DFT results

a-In-Ga-O (cation ratio In:Ga = 2:1), O atom (bonded to 1 In and 2 Ga; to 2 In and 2 Ga without the defect; 2.77 Å from the defect) at an O vacancy holding one H (charge +1; as H on metal; the missing O was bonded to 2 In and 1 Ga; nearest metals In at 2.0 Å, In at 2.1 Å, Ga at 2.8 Å, In at 3.1 Å and Ga at 3.2 Å) by HSE06 on r²SCAN geometries (remark: such values missed their lab check; a learned potential made the glass; includes a lasting rearrangement of the glass; the sign means little, as η is near 1) => quadrupole coupling C_Q of ¹⁷O 5.49 MHz
InGaZnO4 with an amorphous structure, O atom (bonded to 1 In, 1 Ga and 1 Zn at 1.86 to 2.02 Å), quenched structure 2, no defects by LAK on r²SCAN geometries (remark: such values missed their lab check; a learned potential made the glass) => quadrupole coupling C_Q of ¹⁷O 4.72 MHz
alpha-alumina, C_i defect, charge +3, spin 1/2, about C1 symmetry, nucleus: O with 1 C at 1.38 Å and 3 Al at 1.98 to 2.17 Å, 1.38 Å from the atom with the most spin by r²SCAN on HSE06 geometries (remark: a lower, rearranged state exists; in a test radical the isotropic part was over 25% off the all-electron value) => isotropic ¹⁷O hyperfine coupling a -27.0 MHz, axial ¹⁷O hyperfine coupling b (A∥ = a + 2b) -12.4 MHz
Sc-substituted wurtzite AlN (41.7% cation-site substitution), (0001) film under +1% biaxial strain, one quasirandom Al28Sc20N48 supercell, lowest of the unconstrained polarization-reversal paths found, 48 f.u. reversed by HSE06 on r²SCAN+rVV10 geometries => calculated band gap (at the transition state) 3.43 eV
hydroxylated m-ZrO2(-111) surface (4.5 bridging OH/nm²), reaction O-H* + MoO2Cl2 → O-MoO2Cl* + HCl at a full inhibitor layer of butylphosphonic acid (bound by BuPO3H2 + OH* → PC4H10O3* + H2O; 4.5 per nm²), less one molecule per cell,, 1.33 nm² supercell by optB88-vdW//r²SCAN+rVV10 (remark: not checked against measurements; from a constrained structure, not a true saddle; the reference layer relaxed to a lower form) => transition-state energy (relative to the separated reactants) 0.28 eV, activation barrier (from the adsorbed state) 1.04 eV, shift of the transition-state energy by the inhibitor (inhibited less uninhibited surface, each at its best site) 2.15 eV
electron-attachment-induced CF3 loss from gas-phase Si(CF3)3 giving Si(CF3)2⁻ by ωB97M-V//ωB97X-D3(BJ) (remark: not checked against measurements) => thermochemical threshold energy at 0 K -0.04 eV
aqueous cleavage of the Si-H bond of SiH-H on an edge of a ten-atom cage cut from silicon and capped with H, as on a (100) face (a cluster model of silicon) by HF, extra explicit waters: 3, etchant: 1 M, mechanism: associative by ωB97M-V/C-PCM//B3LYP-D4 (remark: this method missed its lab check) => Gibbs energy of the reactant complex relative to the separated reactants (25 °C) 37.8 kJ/mol, Gibbs energy of the intermediate relative to the separated reactants (adduct, 25 °C) 97.6 kJ/mol, Gibbs energy of the second transition state relative to the separated reactants (Si-H breaks and H transfer, 25 °C) 92.4 kJ/mol, Gibbs energy of the product complex relative to the separated reactants (25 °C) -18.1 kJ/mol
a stack of MoSe2, WSe2 and WSe2 (bottom to top) in AbA BcB CaC stacking, sites lettered from the bottom, anions in capitals, strained to a common lattice by rev-vdW-DF2 with spin-orbit coupling (remark: not checked against measurements) => valence band maximum relative to the vacuum above (at K) -5.083 eV, share of the valence band maximum on layer 1 from the bottom 0.00 %, share of the valence band maximum on layer 2 from the bottom 1 %, share of the valence band maximum on layer 3 from the bottom 99 %, conduction band minimum relative to the vacuum above (at 0.56 of the way from Γ to K) -4.191 eV, share of the conduction band minimum on layer 1 from the bottom 59 %
gaseous GeOCl2, name: dichlorooxogermanium by binary-encounter-Bethe (BEB) theory on Hartree-Fock orbitals with an ωB97M-V threshold (remark: not checked against measurements) => total electron-impact ionization cross section at 12 eV 0.0987 Å², total electron-impact ionization cross section at 15 eV 0.722 Å², total electron-impact ionization cross section at 20 eV 2.99 Å², total electron-impact ionization cross section at 30 eV 6.28 Å², total electron-impact ionization cross section at 50 eV 9.09 Å², total electron-impact ionization cross section at 70 eV 9.77 Å²
amorphous Si3N4, surface groups: 4.3 NH2/nm² + 4.3 NH/nm², reaction Ru(tmm)(CO)3 → Ru(tmm)(CO)2* + CO (Ru(tmm)(CO)3 = tricarbonyl(trimethylenemethane)ruthenium) at a full inhibitor layer of butanal (bound by butanal → C4H8O*; 0.9 per nm²), surface cell area 1.16 nm², p = 10 Pa by transition-state theory on HSE06-D3(BJ)//r²SCAN+rVV10 (remark: not checked against measurements; an unconfirmed saddle; its edge-sharing tetrahedra may be unusually reactive; one patch of a glass that a learned potential made; the slab has a lower form; with estimated vibrations) => log10 of the net rate per site in s⁻¹, ignoring competing reactions (150 °C) -11.8, log10 of the net rate per site in s⁻¹, ignoring competing reactions (250 °C) -9.6, log10 of the net rate per site in s⁻¹, ignoring competing reactions (350 °C) -8.1
elementary step cyclo[CH(O)CHCH2CH2CHCH]* → 1,3-CHD* + O* over Ir(211), chd: 1,3-cyclohexadiene by RPBE//rev-vdW-DF2 (remark: not checked against measurements) => reaction energy (each species adsorbed separately) -1.63 eV
4H-silicon carbide, Ca_Si defect, 4H, site Si_k, q = +1, 2S = 3, n_def = 1 × 10²⁰ cm⁻³, no phonon-carrier scattering, directional avg. by HSE06 (partly with r²SCAN force constants) + T-matrix and Boltzmann transport (remark: the same calculation in r2SCAN missed its lab check on dopants that give free carriers; leaves out scattering by the defect's spin or reorientation; from a small supercell, whose images affect the defect strongly) => lattice thermal conductivity at 300 K (with only the defect's mass change) 406 W/(m K)
cubic SiC (3C, F-43m) with 6.25% of the carbon atoms replaced by gallium (3.0×10²¹ cm⁻³), periodically doped with neutral impurities, r2SCAN cell parameters from before doping, excluding SOC by r2SCAN (remark: not checked against measurements; its carriers are neither clearly free nor bound) => shift on doping of the lowest level into which the conduction band edge splits -0.297 eV, spectral weight of the lowest level into which the conduction band edge splits 30 %, shift on doping of the second-lowest level into which the conduction band edge splits 0.238 eV, spectral weight of the second-lowest level into which the conduction band edge splits 65 %
reaction CH3OH* → CH3* + OH* on Ru(0001) precovered with 1.9 (EtCp) per nm², surface cell area 1.59 nm² by rev-vdW-DF2 (remark: not checked against measurements) => reaction energy (each species adsorbed separately) -0.82 eV
amorphous indium gallium zinc oxide with an atomic ratio of In:Ga:Zn = 2:2:1, O atom (neighbours In at 2.09 Å (which has 6 O), In at 2.14 Å (6 O), In at 2.15 Å (5 O), Zn at 2.15 Å (5 O)), defect-free, melt-quenched sample 2, broadened by 1 eV, energy scale aligned to the experimental peak of ZnO by LAK with a full core hole on r²SCAN geometries (remark: not checked against measurements; a learned potential made the glass) => peak cross-section of the O K-edge absorption (1st of 2 peaks) 1.17 Mb, peak cross-section of the O K-edge absorption (2nd of 2 peaks) 0.81 Mb
I atom transfer from adsorbed SiFI2 to the Si-terminated NbSi2(10-12) surface, leaving SiFI* by harmonic transition-state theory on RPBE//rev-vdW-DF2 (remark: the saddle has no imaginary mode on a rigid slab; the barrier may be too low, as DFT didn't follow the whole path) => log10 of the forward rate constant in s⁻¹ (200 °C) 9.0, log10 of the forward rate constant in s⁻¹ (300 °C) 9.5, log10 of the forward rate constant in s⁻¹ (400 °C) 9.9, log10 of the backward rate constant in s⁻¹ (300 °C, per site at unit coverages) 6.2